r²SCAN run on Ni1 Si1 (Pnma), vacancy-mediated Y diffusion, on Ni's site, paired with a vacancy of Ni, axes b < a < c (remark: not checked against measurements; the host rearranges differently round the pair and the lone vacancy) finished: solute–vacancy binding energy (positive = attractive) = 1.78 eV
RPBE on r2SCAN geometries run on Al3 Ti1 (I4/mmm), vacancy-mediated Ta diffusion, on Al's site, paired with a vacancy of Al (remark: not checked against measurements; a lower, disordered structure isn't counted; the host rearranges differently round the pair and the lone vacancy) finished: solute–vacancy binding energy (positive = attractive) = 0.30 eV
optB86b-vdW on r2SCAN geometries run on NiAl (Pm-3m), Hf migration by the vacancy mechanism, on Al's site, paired with a vacancy of Al (remark: not checked against measurements) finished: solute–vacancy binding energy (positive = attractive) = 0.42 eV
optB86b-vdW on r2SCAN geometries run on N1 Ti1 (Fm-3m), vacancy-mediated Si diffusion, on N's site, paired with a vacancy of N (remark: not checked against measurements) finished: solute–vacancy binding energy (positive = attractive) = 0.15 eV
RPBE on r2SCAN geometries run on Al3 Sc1 (Pm-3m), vacancy-mediated In diffusion, on Al's site, paired with a vacancy of Al (remark: not checked against measurements) finished: solute–vacancy binding energy (positive = attractive) = 0.17 eV
RPBE on r2SCAN geometries run on RuAl (Pm-3m), Ti migration by the vacancy mechanism, on Al's site, paired with a vacancy of Al (remark: not checked against measurements; the vacancy wasn't relaxed in its final electronic state) finished: solute–vacancy binding energy (positive = attractive) = -0.03 eV
r²SCAN run on Si2 Ta1 (P6_222), vacancy-mediated Ru diffusion, on Ta's site, paired with a vacancy of Ta (remark: not checked against measurements) finished: solute–vacancy binding energy (positive = attractive) = 0.35 eV
PBEsol on r2SCAN geometries run on HfN (Fm-3m), Si migration by the vacancy mechanism, on Hf's site, paired with a vacancy of Hf (remark: not checked against measurements) finished: solute–vacancy binding energy (positive = attractive) = 0.21 eV
r²SCAN run on C1 W1 (P-6m2), vacancy-mediated Co diffusion, on C's site, paired with a vacancy of C (remark: not checked against measurements) finished: solute–vacancy binding energy (positive = attractive) = 1.01 eV
optB86b-vdW on r2SCAN geometries run on C1 Ti1 (Fm-3m), vacancy-mediated Au diffusion, on C's site, paired with a vacancy of C (remark: not checked against measurements) finished: solute–vacancy binding energy (positive = attractive) = 0.11 eV
r²SCAN run on N1 Nb1 (P-6m2), vacancy-mediated Si diffusion, on N's site, paired with a vacancy of N (remark: not checked against measurements) finished: solute–vacancy binding energy (positive = attractive) = 0.38 eV
RPBE on r2SCAN geometries run on Si2 Ti1 (Fddd), vacancy-mediated Sn diffusion, on Si's site, paired with a vacancy of Si, axes a < b < c (remark: not checked against measurements) finished: solute–vacancy binding energy (positive = attractive) = 0.39 eV
RPBE on r2SCAN geometries run on C1 N1 Ti2 (I4_1/amd), diffusion of Ti-site Al via Ti vacancies, an ordered alloy (remark: not checked against measurements) finished: solute–vacancy binding energy (positive = attractive) = 0.03 eV
RPBE on r2SCAN geometries run on CoSi2 (Fm-3m), Na migration by the vacancy mechanism, on Si's site, paired with a vacancy of Si (remark: not checked against measurements; the host rearranges differently round the pair and the lone vacancy) finished: solute–vacancy binding energy (positive = attractive) = 1.88 eV
RPBE on r2SCAN geometries run on N1 Ta2 (P-31m), vacancy-mediated W diffusion, on Ta's site, paired with a vacancy of Ta (remark: not checked against measurements) finished: solute–vacancy binding energy (positive = attractive) = 0.22 eV
r²SCAN run on N1 Zr1 (Fm-3m), vacancy-mediated Ni diffusion, on N's site, paired with a vacancy of N (remark: not checked against measurements) finished: solute–vacancy binding energy (positive = attractive) = 0.06 eV